Relaxed structures from a DFT study of Mg at the coincidence interface of Ir(111) with N-terminated TiN(111)

They can include metastable forms and reference structures, such as a clean host or a free molecule. Learned potentials proposed many of the starting structures, and made any amorphous part.

A periodic cell (Ir93MgN52Ti39), relaxed in r2SCAN with the first 42 atoms held:
185
Lattice="10.8748 0 0 -5.4374 9.4178 0 0.0246 1.0838 21.7513" pbc="T T T"
Ti 7.55 0.943 17.796
Ti -0.409 1.743 17.827
Ti 2.505 2.425 17.762
Ti 5.468 3.04 17.786
Ti 0.479 4.67 17.812
Ti 3.389 5.272 17.8
Ti 1.255 7.512 17.805
Ti 4.16 8.182 17.803
Ti -3.866 8.955 17.81
Ti -0.899 9.644 17.826
Ti 8.428 3.881 17.874
Ti 6.262 5.952 17.871
Ti -1.74 6.808 17.893
N 5.825 1.366 18.747
N 0.884 2.955 18.691
N 3.794 3.553 18.684
N -2.586 10.158 18.69
N 8.801 2.199 18.814
N 6.695 4.219 18.769
N -1.159 5.136 18.775
N 1.765 5.807 18.752
N 4.616 6.474 18.802
N -3.465 7.292 18.777
N -0.461 7.974 18.8
N 5.375 9.483 18.754
N 2.506 8.688 18.97
Ir 9.23 3.09 20.644
Ir 5.172 5.687 20.643
Ir -1.414 7.909 20.645
Ir 1.109 3.146 20.675
Ir 3.842 3.274 20.67
Ir 6.533 3.368 20.664
Ir -0.319 5.431 20.665
Ir 2.393 5.567 20.666
Ir 1.184 7.924 20.712
Ir 3.858 7.929 20.713
Ir 6.763 7.881 20.669
Ir 2.51 10.25 20.707
Ir 5.287 10.157 20.667
Ir -2.848 10.258 20.674
Ir -0.138 10.369 20.663
Ir 7.953 5.562 20.823
Ir -0.232 1.308 1.112
Ir 2.491 1.341 1.102
Ir 7.891 1.319 1.107
Ir 5.185 1.37 1.109
Ir -1.6 3.643 1.147
Ir 1.109 3.66 1.111
Ir 3.824 3.705 1.113
Ir 6.524 3.718 1.146
Ir -0.199 6.026 1.11
Ir 2.485 6.028 1.139
Ir 5.218 6.075 1.105
Ir -4.261 8.4 1.109
Ir -1.558 8.413 1.116
Ir 1.124 8.408 1.138
Ir 3.865 8.394 1.133
Ir -2.895 6.065 1.152
Ir 9.284 0.545 3.327
Ir 1.125 0.555 3.328
Ir 3.837 0.56 3.344
Ir 6.565 0.552 3.32
Ir -0.24 2.901 3.334
Ir 2.478 2.906 3.333
Ir 5.211 2.905 3.343
Ir 7.923 2.899 3.337
Ir 1.135 5.259 3.333
Ir 3.858 5.271 3.335
Ir 6.577 5.259 3.331
Ir -2.948 7.613 3.35
Ir 2.496 7.616 3.325
Ir 5.219 7.617 3.318
Ir -1.588 5.254 3.358
Ir -0.219 7.621 3.352
Ir 2.499 4.484 5.541
Ir 1.139 2.125 5.561
Ir 3.84 2.129 5.555
Ir 6.55 2.124 5.556
Ir 9.284 2.114 5.563
Ir -0.214 4.474 5.555
Ir 5.211 4.468 5.551
Ir 7.935 4.469 5.567
Ir -1.583 6.833 5.551
Ir 1.137 6.833 5.556
Ir 3.856 6.819 5.558
Ir 6.572 6.82 5.552
Ir -2.957 9.192 5.557
Ir -0.242 9.194 5.557
Ir 2.484 9.187 5.562
Ir 5.2 9.18 5.556
Ir -0.246 1.332 7.763
Ir 7.904 1.323 7.771
Ir 2.447 1.37 7.817
Ir 5.161 1.359 7.775
Ir -1.558 3.674 7.762
Ir 1.19 3.739 7.777
Ir 3.876 3.701 7.756
Ir 6.573 3.653 7.803
Ir -2.933 6.022 7.765
Ir 5.219 5.976 7.778
Ir -0.212 6.065 7.769
Ir 2.528 6.081 7.786
Ir -4.339 8.372 7.762
Ir -1.629 8.411 7.775
Ir 1.103 8.43 7.764
Ir 3.853 8.392 7.764
Ir 6.378 0.696 9.931
Ir 8.09 2.804 9.932
Ir -0.014 2.937 9.943
Ir 2.719 3.109 9.935
Ir 6.676 5.113 9.936
Ir -1.509 5.224 9.937
Ir 1.206 5.372 9.933
Ir 5.121 7.356 9.947
Ir -3.03 7.539 9.938
Ir -0.283 7.698 9.933
Ir 2.449 7.771 9.915
Ir -4.506 9.827 9.941
Ir 3.655 0.57 9.971
Mg 9.252 0.524 10.259
N 3.718 3.607 11.654
N 4.619 6.572 11.742
N 5.923 1.405 11.761
N 8.748 2.121 11.784
N 0.758 2.858 11.813
N 6.662 4.396 11.796
N 1.65 5.759 11.841
N 2.594 8.697 11.763
N 5.411 9.477 11.767
N 2.974 0.672 11.86
N -1.302 5.078 11.912
N -3.318 7.279 11.897
N -0.371 7.924 11.904
Ti 4.24 1.925 12.613
Ti 4.939 4.846 12.621
Ti 7.097 2.693 12.723
Ti 2.065 4.043 12.68
Ti 2.925 6.996 12.735
Ti 1.272 1.164 12.771
Ti -0.889 3.349 12.776
Ti 7.9 5.584 12.811
Ti -0.001 6.223 12.799
Ti 5.846 7.762 12.765
Ti -2.023 8.428 12.806
Ti 0.906 9.159 12.767
Ti 3.768 9.901 12.957
N 5.428 3.127 14.04
N 3.363 5.301 14.047
N 7.521 0.954 14.101
N -0.423 1.704 14.108
N 2.508 2.419 14.058
N 8.349 3.855 14.111
N 0.41 4.585 14.112
N 6.268 6.04 14.104
N -1.677 6.757 14.149
N 1.275 7.479 14.108
N 4.193 8.198 14.096
N -3.772 8.937 14.115
N -0.824 9.653 14.098
Ti 3.782 3.619 15.215
Ti 5.87 1.399 15.259
Ti 8.744 2.167 15.32
Ti 0.797 2.902 15.263
Ti 6.68 4.339 15.296
Ti -1.268 5.08 15.331
Ti 1.717 5.795 15.283
Ti 4.62 6.545 15.275
Ti -3.361 7.262 15.325
Ti -0.388 7.944 15.324
Ti 2.523 8.668 15.316
Ti 5.413 9.441 15.315
Ti -2.499 10.145 15.264
N 4.181 1.92 16.431
N 2.112 4.108 16.435
N 1.25 1.216 16.454
N 7.105 2.64 16.49
N -0.84 3.389 16.49
N 5.021 4.813 16.46
N 7.937 5.551 16.524
N 0.019 6.284 16.496
N 2.933 6.995 16.503
N 5.836 7.725 16.499
N -2.094 8.449 16.485
N 0.841 9.167 16.506
N 3.756 9.898 16.518

A slab (Ir93MgN52Ti39), relaxed in r2SCAN with the first 42 atoms held:
185
Lattice="10.8748 0 0 -5.4374 9.4178 0 0 0 32.82" pbc="T T F"
Ti 7.55 0.943 12.436
Ti 2.505 2.425 12.401
Ti 5.468 3.04 12.425
Ti 3.389 5.272 12.439
Ti 1.255 7.512 12.445
Ti 4.16 8.182 12.442
Ti -3.866 8.955 12.449
Ti 4.538 0.226 12.466
Ti -0.409 1.743 12.467
Ti 8.428 3.881 12.514
Ti 0.479 4.67 12.451
Ti 6.262 5.952 12.511
Ti -1.74 6.808 12.533
N 2.851 0.74 13.329
N 0.884 2.955 13.33
N 3.794 3.553 13.324
N 10.812 0.065 13.394
N 5.825 1.366 13.387
N 6.695 4.219 13.409
N -1.159 5.136 13.415
N 1.765 5.807 13.392
N 4.616 6.474 13.442
N -3.465 7.292 13.416
N -0.461 7.974 13.44
N 8.801 2.199 13.454
N 2.506 8.688 13.609
Ir -0.15 0.739 15.307
Ir 2.589 0.84 15.314
Ir 7.947 0.832 15.347
Ir 5.299 0.951 15.302
Ir -1.645 3.09 15.284
Ir 1.109 3.146 15.314
Ir 3.842 3.274 15.309
Ir 6.533 3.368 15.304
Ir -0.319 5.431 15.304
Ir 2.393 5.567 15.305
Ir 5.172 5.687 15.282
Ir -4.112 7.881 15.308
Ir -1.414 7.909 15.284
Ir 1.184 7.924 15.351
Ir 3.858 7.929 15.352
Ir -2.922 5.562 15.462
N 2.924 0.715 6.504
N 5.857 1.442 6.509
N 8.78 2.173 6.516
N 0.831 2.898 6.504
N 3.767 3.619 6.501
N 6.696 4.344 6.516
N -1.259 5.071 6.519
N 1.671 5.795 6.51
N 4.605 6.517 6.514
N -3.348 7.238 6.519
N -0.422 7.961 6.517
N 2.508 8.69 6.512
N 5.434 9.413 6.512
Ti 1.253 1.207 7.239
Ti 4.179 1.926 7.235
Ti 2.092 4.101 7.236
Ti 5.02 4.828 7.249
Ti 9.197 0.482 7.252
Ti 7.103 2.654 7.256
Ti -0.842 3.379 7.256
Ti -2.929 5.551 7.268
Ti 0 6.269 7.261
Ti 2.931 7 7.25
Ti 5.859 7.729 7.259
Ti -2.092 8.445 7.256
Ti 0.834 9.167 7.252
N 4.594 0.233 8.787
N 7.529 0.961 8.792
N -0.42 1.693 8.787
N 2.508 2.41 8.778
N 5.444 3.137 8.788
N 8.366 3.868 8.808
N 0.41 4.591 8.793
N 3.35 5.306 8.783
N 6.28 6.03 8.807
N -1.682 6.755 8.812
N 1.251 7.483 8.794
N 4.181 8.206 8.792
N -3.767 8.923 8.794
Ti 10.839 0.026 9.909
Ti 2.919 0.706 9.874
Ti 5.848 1.399 9.902
Ti 8.75 2.167 9.926
Ti 0.819 2.911 9.877
Ti 3.781 3.62 9.865
Ti 6.695 4.333 9.918
Ti -1.253 5.077 9.928
Ti 1.711 5.805 9.905
Ti 4.616 6.544 9.922
Ti -3.357 7.244 9.926
Ti -0.402 7.939 9.931
Ti 2.51 8.685 9.914
N 9.194 0.479 11.139
N 1.239 1.211 11.084
N 4.181 1.914 11.078
N 7.115 2.635 11.124
N -0.84 3.384 11.119
N 2.102 4.109 11.08
N 5.026 4.821 11.108
N 0.012 6.288 11.13
N 2.932 7.006 11.136
N 5.836 7.729 11.127
N -2.102 8.445 11.119
N 0.84 9.166 11.138
N -2.93 5.551 11.16
Ir 1.195 0.067 17.503
Ir 3.901 0.08 17.517
Ir 6.591 0.082 17.529
Ir 9.326 0.065 17.528
Ir -0.204 2.394 17.506
Ir 2.516 2.422 17.496
Ir 7.92 2.41 17.5
Ir 5.214 2.456 17.503
Ir -1.571 4.727 17.542
Ir 1.135 4.744 17.504
Ir 3.849 4.791 17.507
Ir 6.552 4.805 17.538
Ir -2.876 7.148 17.546
Ir -0.174 7.114 17.514
Ir 2.508 7.118 17.532
Ir 5.238 7.162 17.501
Ir 1.155 1.635 19.726
Ir 3.873 1.644 19.739
Ir 6.592 1.644 19.718
Ir 9.309 1.632 19.727
Ir -0.211 3.986 19.729
Ir 2.51 3.987 19.736
Ir 5.236 3.996 19.744
Ir 7.95 3.989 19.733
Ir -1.567 6.343 19.748
Ir 1.157 6.339 19.731
Ir 6.59 6.346 19.731
Ir 3.872 6.351 19.734
Ir -2.919 8.693 19.74
Ir -0.189 8.707 19.742
Ir 2.519 8.7 19.723
Ir 5.24 8.701 19.715
Ir -4.278 7.919 21.948
Ir -0.209 0.851 21.956
Ir 2.513 0.86 21.962
Ir 5.242 0.853 21.96
Ir 7.953 0.851 21.96
Ir -1.57 3.204 21.963
Ir 1.164 3.205 21.95
Ir 3.874 3.201 21.961
Ir 6.579 3.212 21.953
Ir -0.2 5.549 21.962
Ir -2.923 5.56 21.962
Ir 2.515 5.567 21.957
Ir 5.233 5.562 21.962
Ir -1.563 7.911 21.977
Ir 1.165 7.918 21.964
Ir 3.879 7.905 21.954
Ir 3.889 0.072 24.146
Ir 1.178 4.781 24.143
Ir -2.926 7.13 24.139
Ir -0.189 7.137 24.144
Ir 1.138 0.064 24.151
Ir 6.605 0.075 24.161
Ir 9.314 0.061 24.181
Ir -0.231 2.407 24.18
Ir 2.531 2.434 24.156
Ir 7.942 2.427 24.184
Ir 5.228 2.47 24.199
Ir -1.577 4.762 24.157
Ir 3.876 4.778 24.198
Ir 6.536 4.771 24.198
Ir 2.554 7.103 24.195
Ir 5.204 7.088 24.192
Ir 1.185 1.592 26.323
Ir 3.852 1.611 26.307
Ir 6.596 1.633 26.304
Ir 2.387 3.916 26.293
Ir -0.228 4.038 26.323
Ir 7.929 4.002 26.302
Ir -1.542 6.343 26.327
Ir 1.123 6.34 26.305
Ir 6.714 6.418 26.292
Ir -2.913 8.717 26.33
Ir -0.177 8.714 26.329
Ir 2.512 8.704 26.304
Ir 5.234 8.677 26.302
Mg 9.336 1.65 26.885

A slab (Ir93MgN52Ti39), relaxed in r2SCAN with the first 42 atoms held:
185
Lattice="10.8748 0 0 -5.4374 9.4178 0 0 0 32.82" pbc="T T F"
Ti 7.55 0.943 12.436
Ti 2.505 2.425 12.401
Ti 5.468 3.04 12.425
Ti 3.389 5.272 12.439
Ti 1.255 7.512 12.445
Ti 4.16 8.182 12.442
Ti -3.866 8.955 12.449
Ti 4.538 0.226 12.466
Ti -0.409 1.743 12.467
Ti 8.428 3.881 12.514
Ti 0.479 4.67 12.451
Ti 6.262 5.952 12.511
Ti -1.74 6.808 12.533
N 2.851 0.74 13.329
N 0.884 2.955 13.33
N 3.794 3.553 13.324
N 10.812 0.065 13.394
N 5.825 1.366 13.387
N 6.695 4.219 13.409
N -1.159 5.136 13.415
N 1.765 5.807 13.392
N 4.616 6.474 13.442
N -3.465 7.292 13.416
N -0.461 7.974 13.44
N 8.801 2.199 13.454
N 2.506 8.688 13.609
Ir -0.15 0.739 15.307
Ir 2.589 0.84 15.314
Ir 7.947 0.832 15.347
Ir 5.299 0.951 15.302
Ir -1.645 3.09 15.284
Ir 1.109 3.146 15.314
Ir 3.842 3.274 15.309
Ir 6.533 3.368 15.304
Ir -0.319 5.431 15.304
Ir 2.393 5.567 15.305
Ir 5.172 5.687 15.282
Ir -4.112 7.881 15.308
Ir -1.414 7.909 15.284
Ir 1.184 7.924 15.351
Ir 3.858 7.929 15.352
Ir -2.922 5.562 15.462
Mg 5.449 3.145 5.258
N 5.841 1.521 6.45
N 3.845 3.598 6.444
N 2.937 0.721 6.516
N 8.773 2.183 6.525
N 0.851 2.906 6.487
N 6.643 4.291 6.458
N -1.267 5.071 6.499
N 1.68 5.787 6.49
N 4.604 6.507 6.524
N -3.349 7.223 6.5
N -0.416 7.972 6.497
N 2.496 8.703 6.49
N 5.436 9.416 6.498
Ti 2.113 4.102 7.224
Ti 0.829 9.181 7.24
Ti 9.203 0.478 7.269
Ti 1.245 1.208 7.259
Ti -0.821 3.388 7.271
Ti -2.934 5.542 7.255
Ti 0.003 6.269 7.264
Ti 2.915 7.015 7.265
Ti 5.865 7.742 7.276
Ti -2.09 8.425 7.275
Ti 4.133 1.877 7.375
Ti 7.171 2.638 7.398
Ti 5.007 4.904 7.4
N 2.523 2.416 8.749
N 3.355 5.298 8.749
N 4.6 0.244 8.753
N 7.521 0.97 8.76
N -0.411 1.694 8.762
N 5.447 3.135 8.819
N 8.355 3.866 8.775
N 0.414 4.588 8.756
N 6.278 6.017 8.773
N -1.684 6.753 8.771
N 1.254 7.49 8.753
N 4.177 8.213 8.768
N -3.771 8.916 8.772
Ti 10.837 0.024 9.913
Ti 2.906 0.683 9.912
Ti 5.851 1.404 9.933
Ti 0.833 2.913 9.882
Ti 3.787 3.614 9.908
Ti -1.248 5.078 9.929
Ti 1.717 5.813 9.907
Ti 4.603 6.557 9.947
Ti -3.372 7.228 9.933
Ti -0.406 7.942 9.929
Ti 2.505 8.698 9.919
Ti 8.775 2.164 9.959
Ti 6.7 4.324 9.957
N 9.196 0.479 11.141
N 1.241 1.211 11.083
N 4.176 1.909 11.088
N 7.122 2.633 11.136
N -0.835 3.386 11.114
N 2.098 4.111 11.079
N 5.024 4.827 11.118
N 0.012 6.288 11.12
N 2.927 7.007 11.136
N 5.835 7.731 11.129
N -2.099 8.444 11.115
N 0.84 9.16 11.138
N -2.925 5.553 11.158
Ir 1.195 0.067 17.503
Ir 3.901 0.079 17.517
Ir 6.59 0.082 17.528
Ir 9.326 0.064 17.526
Ir -0.204 2.394 17.505
Ir 2.517 2.42 17.495
Ir 7.919 2.41 17.497
Ir 5.213 2.456 17.503
Ir -1.57 4.728 17.542
Ir 1.135 4.745 17.504
Ir 3.849 4.79 17.509
Ir 6.552 4.806 17.538
Ir -2.876 7.148 17.546
Ir -0.175 7.114 17.513
Ir 2.507 7.117 17.531
Ir 5.239 7.162 17.5
Ir 1.156 1.637 19.725
Ir 3.873 1.646 19.742
Ir 6.591 1.645 19.716
Ir 9.309 1.633 19.722
Ir -0.21 3.986 19.728
Ir 2.51 3.987 19.735
Ir 5.235 3.996 19.744
Ir 7.948 3.988 19.732
Ir -1.568 6.343 19.748
Ir 1.159 6.338 19.734
Ir 6.588 6.345 19.732
Ir 3.871 6.35 19.734
Ir -2.92 8.693 19.741
Ir -0.189 8.707 19.741
Ir 2.519 8.698 19.721
Ir 5.239 8.7 19.714
Ir -4.277 7.92 21.948
Ir -0.209 0.852 21.95
Ir 2.512 0.86 21.963
Ir 5.243 0.851 21.958
Ir 7.955 0.851 21.954
Ir -1.569 3.202 21.957
Ir 1.163 3.204 21.956
Ir 3.874 3.2 21.972
Ir 6.58 3.21 21.953
Ir -0.2 5.548 21.962
Ir -2.922 5.56 21.962
Ir 2.514 5.568 21.967
Ir 5.236 5.563 21.972
Ir -1.563 7.91 21.976
Ir 1.165 7.919 21.963
Ir 3.879 7.908 21.953
Ir 1.133 0.065 24.147
Ir 3.891 0.068 24.145
Ir 1.175 4.784 24.147
Ir -2.926 7.13 24.139
Ir -0.191 7.14 24.143
Ir 6.608 0.077 24.161
Ir 9.313 0.072 24.175
Ir -0.237 2.404 24.189
Ir 2.531 2.43 24.16
Ir 7.952 2.42 24.179
Ir 5.229 2.465 24.197
Ir -1.579 4.757 24.152
Ir 3.88 4.78 24.199
Ir 6.541 4.771 24.197
Ir 2.55 7.106 24.193
Ir 5.207 7.092 24.191
Ir 1.175 1.6 26.3
Ir 3.845 1.604 26.306
Ir 6.618 1.667 26.286
Ir 2.386 3.916 26.294
Ir -0.226 4.027 26.299
Ir 7.924 3.958 26.29
Ir -1.549 6.345 26.324
Ir 1.113 6.336 26.303
Ir 6.707 6.415 26.292
Ir -2.915 8.71 26.327
Ir -0.167 8.719 26.328
Ir 2.555 8.705 26.285
Ir 5.191 8.694 26.289

A slab (Ir93MgN52Ti39), relaxed in r2SCAN with the first 42 atoms held:
185
Lattice="10.8748 0 0 -5.4374 9.4178 0 0 0 32.82" pbc="T T F"
Ti 7.55 0.943 12.436
Ti 2.505 2.425 12.401
Ti 5.468 3.04 12.425
Ti 3.389 5.272 12.439
Ti 1.255 7.512 12.445
Ti 4.16 8.182 12.442
Ti -3.866 8.955 12.449
Ti 4.538 0.226 12.466
Ti -0.409 1.743 12.467
Ti 8.428 3.881 12.514
Ti 0.479 4.67 12.451
Ti 6.262 5.952 12.511
Ti -1.74 6.808 12.533
N 2.851 0.74 13.329
N 0.884 2.955 13.33
N 3.794 3.553 13.324
N 10.812 0.065 13.394
N 5.825 1.366 13.387
N 6.695 4.219 13.409
N -1.159 5.136 13.415
N 1.765 5.807 13.392
N 4.616 6.474 13.442
N -3.465 7.292 13.416
N -0.461 7.974 13.44
N 8.801 2.199 13.454
N 2.506 8.688 13.609
Ir -0.15 0.739 15.307
Ir 2.589 0.84 15.314
Ir 7.947 0.832 15.347
Ir 5.299 0.951 15.302
Ir -1.645 3.09 15.284
Ir 1.109 3.146 15.314
Ir 3.842 3.274 15.309
Ir 6.533 3.368 15.304
Ir -0.319 5.431 15.304
Ir 2.393 5.567 15.305
Ir 5.172 5.687 15.282
Ir -4.112 7.881 15.308
Ir -1.414 7.909 15.284
Ir 1.184 7.924 15.351
Ir 3.858 7.929 15.352
Ir -2.922 5.562 15.462
N 2.925 0.715 6.504
N 5.857 1.442 6.509
N 8.78 2.174 6.516
N 0.831 2.898 6.504
N 3.767 3.619 6.5
N 6.696 4.344 6.517
N -1.258 5.071 6.52
N 1.671 5.795 6.511
N 4.605 6.517 6.514
N -3.348 7.238 6.519
N -0.422 7.96 6.517
N 2.508 8.69 6.512
N 5.434 9.413 6.511
Ti 1.253 1.207 7.239
Ti 4.18 1.926 7.234
Ti 2.092 4.101 7.236
Ti 5.02 4.828 7.249
Ti 2.931 7 7.25
Ti 9.198 0.483 7.252
Ti 7.104 2.653 7.256
Ti -0.842 3.379 7.256
Ti -2.929 5.551 7.268
Ti 0 6.269 7.261
Ti 5.859 7.729 7.259
Ti -2.091 8.445 7.256
Ti 0.834 9.167 7.251
N 4.594 0.233 8.787
N 7.529 0.962 8.792
N -0.42 1.693 8.787
N 2.508 2.411 8.778
N 5.444 3.137 8.788
N 8.366 3.868 8.808
N 0.41 4.591 8.793
N 3.35 5.306 8.782
N 6.28 6.029 8.807
N -1.682 6.755 8.811
N 1.252 7.483 8.793
N 4.181 8.205 8.792
N -3.767 8.923 8.794
Ti 10.839 0.026 9.909
Ti 2.919 0.706 9.874
Ti 5.848 1.399 9.902
Ti 8.75 2.166 9.926
Ti 0.819 2.91 9.877
Ti 3.782 3.62 9.865
Ti 6.695 4.333 9.919
Ti -1.253 5.076 9.928
Ti 1.711 5.804 9.904
Ti 4.616 6.544 9.922
Ti -3.357 7.244 9.926
Ti -0.402 7.938 9.932
Ti 2.51 8.685 9.913
N 9.194 0.479 11.139
N 1.239 1.21 11.084
N 4.182 1.914 11.077
N 7.115 2.634 11.123
N -0.84 3.384 11.118
N 2.102 4.109 11.08
N 5.026 4.821 11.108
N 0.012 6.288 11.13
N 2.932 7.006 11.136
N 5.836 7.729 11.127
N -2.101 8.445 11.119
N 0.84 9.166 11.138
N -2.93 5.551 11.16
Ir 1.195 0.067 17.503
Ir 3.901 0.079 17.517
Ir 6.589 0.082 17.529
Ir 9.326 0.065 17.527
Ir -0.204 2.395 17.505
Ir 2.517 2.421 17.496
Ir 7.919 2.41 17.499
Ir 5.213 2.456 17.503
Ir -1.57 4.729 17.542
Ir 1.135 4.746 17.504
Ir 3.85 4.79 17.511
Ir 6.552 4.806 17.54
Ir -2.876 7.148 17.547
Ir -0.175 7.115 17.514
Ir 2.507 7.118 17.531
Ir 5.238 7.162 17.501
Ir 1.156 1.637 19.726
Ir 3.872 1.645 19.742
Ir 6.592 1.645 19.716
Ir 9.309 1.633 19.723
Ir -0.209 3.984 19.727
Ir 2.51 3.986 19.738
Ir 5.236 3.996 19.749
Ir 7.948 3.987 19.733
Ir -1.567 6.342 19.748
Ir 1.157 6.338 19.731
Ir 6.589 6.346 19.733
Ir 3.873 6.351 19.735
Ir -2.922 8.694 19.741
Ir -0.191 8.706 19.743
Ir 2.52 8.699 19.721
Ir 5.239 8.701 19.714
Ir 5.245 0.846 21.951
Ir -0.208 0.853 21.952
Ir 2.511 0.86 21.965
Ir 7.958 0.851 21.954
Ir -1.567 3.203 21.958
Ir 1.163 3.206 21.958
Ir 3.873 3.198 21.976
Ir 6.583 3.21 21.959
Ir -2.921 5.56 21.96
Ir -0.2 5.551 21.956
Ir 2.509 5.571 21.96
Ir 5.234 5.563 21.978
Ir -4.28 7.919 21.951
Ir -1.562 7.909 21.968
Ir 1.165 7.919 21.961
Ir 3.878 7.907 21.955
Ir 3.894 0.069 24.145
Ir -2.919 7.134 24.133
Ir -0.192 7.143 24.147
Ir 1.137 0.064 24.153
Ir 6.611 0.08 24.164
Ir 9.315 0.072 24.179
Ir -0.236 2.406 24.194
Ir 2.528 2.427 24.166
Ir 5.235 2.45 24.179
Ir 7.962 2.419 24.197
Ir -1.575 4.76 24.154
Ir 1.177 4.788 24.151
Ir 3.871 4.783 24.201
Ir 6.549 4.777 24.191
Ir 2.548 7.112 24.192
Ir 5.207 7.098 24.195
Ir 1.174 1.597 26.308
Ir 3.838 1.609 26.326
Ir 6.62 1.66 26.301
Ir 2.385 3.912 26.297
Ir -0.231 4.035 26.307
Ir 7.929 3.972 26.309
Ir -1.55 6.347 26.33
Ir 1.116 6.339 26.307
Ir 6.709 6.421 26.307
Ir -2.914 8.713 26.334
Ir -0.168 8.725 26.33
Ir 2.556 8.699 26.289
Ir 5.193 8.681 26.295
Mg 5.121 4.096 26.693

A slab (Ir93MgN52Ti39), relaxed in r2SCAN with the first 42 atoms held:
185
Lattice="10.8748 0 0 -5.4374 9.4178 0 0 0 32.82" pbc="T T F"
Ti 7.55 0.943 12.436
Ti 2.505 2.425 12.401
Ti 5.468 3.04 12.425
Ti 3.389 5.272 12.439
Ti 1.255 7.512 12.445
Ti 4.16 8.182 12.442
Ti -3.866 8.955 12.449
Ti 4.538 0.226 12.466
Ti -0.409 1.743 12.467
Ti 8.428 3.881 12.514
Ti 0.479 4.67 12.451
Ti 6.262 5.952 12.511
Ti -1.74 6.808 12.533
N 2.851 0.74 13.329
N 0.884 2.955 13.33
N 3.794 3.553 13.324
N 10.812 0.065 13.394
N 5.825 1.366 13.387
N 6.695 4.219 13.409
N -1.159 5.136 13.415
N 1.765 5.807 13.392
N 4.616 6.474 13.442
N -3.465 7.292 13.416
N -0.461 7.974 13.44
N 8.801 2.199 13.454
N 2.506 8.688 13.609
Ir -0.15 0.739 15.307
Ir 2.589 0.84 15.314
Ir 7.947 0.832 15.347
Ir 5.299 0.951 15.302
Ir -1.645 3.09 15.284
Ir 1.109 3.146 15.314
Ir 3.842 3.274 15.309
Ir 6.533 3.368 15.304
Ir -0.319 5.431 15.304
Ir 2.393 5.567 15.305
Ir 5.172 5.687 15.282
Ir -4.112 7.881 15.308
Ir -1.414 7.909 15.284
Ir 1.184 7.924 15.351
Ir 3.858 7.929 15.352
Ir -2.922 5.562 15.462
Mg 4.187 1.922 5.195
N 2.994 0.776 6.45
N 3.793 3.53 6.447
N 0.013 0.002 6.492
N 5.777 1.465 6.453
N 8.773 2.176 6.495
N 0.847 2.893 6.481
N 6.691 4.335 6.492
N -1.254 5.069 6.508
N 1.679 5.78 6.49
N 4.61 6.503 6.494
N -3.334 7.246 6.5
N -0.419 7.969 6.491
N 2.503 8.694 6.489
Ti 1.269 1.207 7.232
Ti 7.098 2.651 7.247
Ti 2.106 4.09 7.23
Ti 5.02 4.819 7.242
Ti 2.934 6.998 7.249
Ti -2.082 8.454 7.25
Ti 0.835 9.171 7.244
Ti 9.203 0.482 7.251
Ti -0.843 3.375 7.262
Ti -2.923 5.554 7.272
Ti 0.009 6.263 7.265
Ti 5.865 7.728 7.258
Ti 4.193 1.92 7.687
N 4.598 0.225 8.774
N 7.519 0.963 8.764
N -0.418 1.69 8.757
N 2.506 2.412 8.769
N 5.45 3.135 8.776
N 8.373 3.861 8.779
N 0.417 4.597 8.767
N 3.356 5.294 8.754
N 6.279 6.031 8.778
N -1.687 6.754 8.785
N 1.257 7.486 8.762
N 4.182 8.205 8.759
N -3.756 8.932 8.767
Ti 10.833 0.021 9.906
Ti 2.887 0.672 9.947
Ti 8.774 2.173 9.921
Ti 0.85 2.906 9.877
Ti 3.772 3.667 9.938
Ti 6.681 4.307 9.921
Ti -1.254 5.078 9.928
Ti 1.691 5.821 9.899
Ti 4.615 6.549 9.917
Ti -3.362 7.219 9.922
Ti -0.411 7.973 9.929
Ti 2.516 8.684 9.911
Ti 5.891 1.391 9.967
N 9.197 0.478 11.132
N 1.23 1.212 11.091
N 4.181 1.912 11.1
N 7.127 2.638 11.13
N -0.85 3.386 11.113
N 2.096 4.117 11.087
N 5.031 4.83 11.118
N 0.019 6.277 11.124
N 2.932 7.008 11.128
N 5.835 7.728 11.119
N -2.105 8.436 11.128
N -2.92 5.56 11.155
N 0.846 9.154 11.15
Ir 1.196 0.066 17.503
Ir 3.901 0.078 17.517
Ir 6.59 0.081 17.528
Ir 9.326 0.064 17.526
Ir -0.204 2.392 17.505
Ir 2.517 2.42 17.495
Ir 7.92 2.409 17.498
Ir 5.213 2.455 17.502
Ir -1.57 4.726 17.541
Ir 1.135 4.744 17.504
Ir 3.848 4.789 17.509
Ir 6.552 4.805 17.538
Ir -2.876 7.147 17.547
Ir -0.175 7.112 17.514
Ir 2.507 7.116 17.53
Ir 5.238 7.161 17.499
Ir 1.156 1.635 19.725
Ir 3.873 1.644 19.742
Ir 6.591 1.644 19.716
Ir 9.309 1.631 19.723
Ir -0.21 3.985 19.728
Ir 2.51 3.986 19.735
Ir 5.235 3.995 19.744
Ir 7.949 3.987 19.732
Ir -1.567 6.341 19.748
Ir 1.158 6.337 19.734
Ir 3.871 6.348 19.733
Ir 6.588 6.343 19.732
Ir -2.92 8.691 19.741
Ir -0.189 8.706 19.742
Ir 2.519 8.697 19.721
Ir 5.239 8.698 19.714
Ir -4.277 7.918 21.948
Ir 5.243 0.849 21.958
Ir 7.955 0.849 21.954
Ir -0.209 0.85 21.95
Ir 2.512 0.858 21.963
Ir -1.569 3.2 21.957
Ir 1.163 3.202 21.955
Ir 3.875 3.197 21.972
Ir 6.58 3.208 21.953
Ir -0.2 5.546 21.963
Ir -2.922 5.557 21.962
Ir 2.514 5.566 21.967
Ir 5.236 5.56 21.972
Ir -1.563 7.908 21.977
Ir 1.165 7.917 21.963
Ir 3.878 7.906 21.952
Ir 1.133 0.062 24.147
Ir 3.891 0.066 24.145
Ir 1.175 4.782 24.148
Ir -2.926 7.127 24.139
Ir -0.191 7.138 24.143
Ir 6.608 0.074 24.161
Ir 9.313 0.07 24.175
Ir -0.237 2.401 24.189
Ir 2.531 2.428 24.16
Ir 7.952 2.417 24.18
Ir 5.229 2.463 24.197
Ir -1.579 4.755 24.152
Ir 3.88 4.778 24.2
Ir 6.541 4.769 24.198
Ir 2.551 7.104 24.193
Ir 5.207 7.09 24.191
Ir 1.175 1.597 26.3
Ir 3.846 1.601 26.306
Ir 6.618 1.665 26.286
Ir 2.386 3.913 26.294
Ir -0.226 4.025 26.299
Ir 7.924 3.955 26.29
Ir -1.549 6.342 26.324
Ir 1.113 6.334 26.304
Ir 6.707 6.413 26.293
Ir -2.915 8.707 26.328
Ir -0.167 8.716 26.328
Ir 2.555 8.703 26.285
Ir 5.191 8.691 26.289
